Calculated properties

the LaIr5/GaN(0001) interface was studied in r2SCAN with HSE06 band edges (remark: this method failed its lab check), where its Schottky barrier to the conduction band equals -0.42 eV and its Schottky barrier to the valence band equals 3.57 eV.

Ge in place of Si at the interface of PtSi(110) on Si(111) (1.3×10¹⁴ per cm²) was studied in r2SCAN (remark: an idealized interface; this method failed its lab check), where its Schottky barrier height for electrons, φ_Bn equals 0.38 eV and its hole barrier height equals 0.39 eV.

Within r2SCAN with HSE06 band edges, the PdSi/Si(111) interface, with segregated O (remark: this method failed its lab check) is found to have a Schottky barrier to the conduction band of 0.68 eV and a Schottky barrier to the valence band of 0.44 eV.

Within r2SCAN with HSE06 band edges, the RhSi/GaN(10-10) interface (remark: this method failed its lab check) is found to have a Schottky barrier to the conduction band of 1.02 eV and a Schottky barrier to the valence band of 2.13 eV.

the Er5Si3/Si(111) interface, with segregated B was studied in r2SCAN with HSE06 band edges (remark: this method failed its lab check; 4f levels left out), where its Schottky barrier to the conduction band equals 0.21 eV and its Schottky barrier to the valence band equals 0.91 eV.

the LaAlO3(10−10) (rhombohedral perovskite structure)/NiAl(110) interface was studied in r2SCAN+rVV10 with HSE06 band edges, where its Schottky barrier to the conduction band equals 1.48 eV.

Within r2SCAN with hybrid band edges, amorphous Ba0.7La0.3O1.15/GaN (remark: a learned potential made the glass; this method failed a lab check: barrier for electrons) is found to have a barrier height for electrons going from GaN to Ba0.7La0.3O1.15 of 1.228 eV.

MoIr3 on 3C-SiC(110) was studied in r2SCAN with HSE06 band edges (remark: this method failed its lab check), where its Schottky barrier to the conduction band equals 0.63 eV and its Schottky barrier to the valence band equals 1.59 eV.

Within r2SCAN with hybrid band edges, amorphous Ga0.6Ti0.4O1.46N0.16/4H-SiC (remark: a learned potential made the glass; this method failed a lab check: barrier for electrons) is found to have a barrier height for electrons going from 4H-SiC to Ga0.6Ti0.4O1.46N0.16 of -0.132 eV.

Within r2SCAN with HSE06 band edges, the VPt2/ZnSe(110) interface (remark: this method failed its lab check) is found to have a Schottky barrier to the conduction band of 0.90 eV and a Schottky barrier to the valence band of 1.40 eV.

YB2 on β-Ga2O3(010) was studied in r2SCAN with HSE06 band edges (remark: this method failed its lab check), where its Schottky barrier to the conduction band equals -0.05 eV and its Schottky barrier to the valence band equals 4.23 eV.

Within r2SCAN+rVV10 with HSE06 band edges, a NiSb2(010)/4H SiC(11-20) stack (remark: this method failed a lab check: a barrier's change between two metals on one substrate) is found to have a Schottky barrier to the conduction band of 1.67 eV and a Schottky barrier to the valence band of 1.47 eV.

Within r2SCAN with HSE06 band edges, the ZrGe2/AlGaSb2(001) interface (remark: this method failed a lab check: a barrier's change between two contacts on one III–V crystal; this method failed a lab check: a barrier's change between two nitrides or other such compounds on Si or Ge) is found to have a Schottky barrier to the conduction band of 0.42 eV and a Schottky barrier to the valence band of 0.43 eV.

Within r2SCAN+rVV10 with HSE06 band edges, Al(111) on HfSiO4(100) (zircon structure) is found to have a Schottky barrier to the conduction band of 2.07 eV.

Within r2SCAN with HSE06 band edges, the IrGa/β-Ga2O3(100) interface (remark: this method failed its lab check) is found to have a Schottky barrier to the conduction band of 0.69 eV and a Schottky barrier to the valence band of 3.50 eV.

Ir2Si on Si(001), with segregated B was studied in r2SCAN with HSE06 band edges (remark: this method failed its lab check), where its Schottky barrier to the conduction band equals 0.80 eV and its Schottky barrier to the valence band equals 0.32 eV.

Within r2SCAN+rVV10 with HSE06 band edges, R-3m PtCoO2(01-12) on P63mc InN(11-20) (remark: this method failed a lab check: a barrier's change between two metals on one substrate) is found to have a Schottky barrier to the conduction band of -0.72 eV and a Schottky barrier to the valence band of 1.40 eV.

a Mo2C(010)/ZnO(10-10) stack was studied in r2SCAN+rVV10 with HSE06 band edges (remark: this method failed a lab check: a barrier's change between two metals on one substrate), where its Schottky barrier to the conduction band equals -0.10 eV and its Schottky barrier to the valence band equals 2.62 eV.

amorphous Si0.7Zr0.3O2 on 4H-SiC was studied in r2SCAN with hybrid band edges (remark: a learned potential made the glass; this method failed a lab check: barrier for electrons), where its barrier height for electrons going from 4H-SiC to Si0.7Zr0.3O2 equals 1.949 eV.

Within r2SCAN with HSE06 band edges, the CoSi/Si(110) interface, with segregated Pt (remark: this method failed its lab check) is found to have a Schottky barrier to the conduction band of 0.71 eV and a Schottky barrier to the valence band of 0.41 eV.

the NbGa3/SiGe(001) interface was studied in r2SCAN with HSE06 band edges (remark: this method failed its lab check), where its Schottky barrier to the conduction band equals 0.59 eV and its Schottky barrier to the valence band equals 0.44 eV.

the TiSi2/ZnSe(001) interface was studied in r2SCAN with HSE06 band edges (remark: this method failed a lab check: a barrier's change between two contacts on one III–V crystal; this method failed a lab check: a barrier's change between two nitrides or other such compounds on Si or Ge), where its Schottky barrier to the conduction band equals 0.80 eV and its Schottky barrier to the valence band equals 1.49 eV.

the Zr2Rh/GaAs(001) interface was studied in r2SCAN with HSE06 band edges (remark: this method failed its lab check), where its Schottky barrier to the conduction band equals 0.58 eV and its Schottky barrier to the valence band equals 0.64 eV.

amorphous B0.9Dy0.1O1.5/4H-SiC was studied in r2SCAN with hybrid band edges (remark: a learned potential made the glass; this method failed a lab check: barrier for electrons; 4f levels left out), where its barrier height for electrons going from 4H-SiC to B0.9Dy0.1O1.5 equals 3.117 eV.